Task: estimate the r²SCAN+rVV10 result for a (101) slab of orthorhombic BiRhLa3 (Pnma, No. 62).
Answer: surface energy 0.85 J/m²

Q: What does r2SCAN give for Nd6OsO12 (R-3)?
A: The lowest optical vibration at Γ is 86 cm⁻¹.

Q: What does the study of a defect (r²SCAN, against HSE06's band edges) give for Mn(In) in tetragonal In2S3 (I41/amd, No. 141)?
A: The defect's formation energy in mid-gap, under the growth that favours it is 0.29 eV and the defect's formation energy in mid-gap on its cheapest site, under the growth that favours it is 0.27 eV.

Q: What does r2SCAN give for neutral V(Ga) in cubic Ga5Bi3O12 (Ia-3d, No. 230) (μ_Ga at the Ga-rich limit)?
A: The formation energy is 7.30 eV.